Calculated properties

Q: What does BLYP give for Co8Al(100) in I4/mmm, No. 139 (t_film = 11.1 Å)?
A: The net magnetic moment is 1.36 μB per atom.

Task: estimate the DFT-r2SCAN result for a (110)-cut slab of GdCu (≈12 Å thick, Cu → In substitution at the outermost Cu sites).
Answer: net magnetic moment 3.83 μB per atom

Task: estimate the DFT-PBEsol result for Mg4MnSTe4(100) in I-4, No. 82 (t_film = 9.8 Å).
Answer: net magnetic moment 0.50 μB per atom

Q: What does BEEF-vdW give for a (110)-cut slab of Co2Pt (approximately 7 Å thick, {100} in cubic notation)?
A: The net magnetic moment is 1.35 μB per atom.

Q: What does r2SCAN+D3(BJ) give for Na3VBr6(100) in C2, No. 5 (t_film = 13.4 Å)?
A: The net magnetic moment is 0.20 μB per atom.

Task: estimate the DFT-HSE06 result for the (100) surface of Co4Pt4Ni in I4/mmm (7.9 Å film) (remark: doubtful: the cells may be in different spin or electronic states, so their differences needn't come from the stated change).
Answer: net magnetic moment 1.25 μB per atom

Task: estimate the DFT-r2SCAN result for Fe2NiAs(100) in I4/mmm, No. 139 (t_film = 3.5 Å).
Answer: net magnetic moment 1.68 μB per atom

Task: estimate the DFT-PBEsol result for Ni5Cu(11-20) in P-6m2, No. 187 (t_film = 4.9 Å).
Answer: net magnetic moment 0.54 μB per atom

Task: estimate the OFR2 result for MoCo2Pt in I-4m2, No. 119.
Answer: net magnetic moment 0.57 μB per atom

Task: estimate the DFT-PBEsol result for a (100) film of Pd4Au4Ag (about 8 Å thick (on the ordered crystal's own axes), with Ni for the outermost Au).
Answer: net magnetic moment 0.30 μB per atom

Q: What does DFT-r2SCAN give for the (100) surface of CoPtNi2 in I-4m2 (9.0 Å film)?
A: The net magnetic moment is 1.03 μB per atom.

Q: What does DFT-PBEsol give for a (111)-cut slab of Cs2MnBr6 (thickness ≈ 12 Å, indices referred to the ordered cell, Tl substituted for the outermost Cs)?
A: The net magnetic moment is 0.33 μB per atom.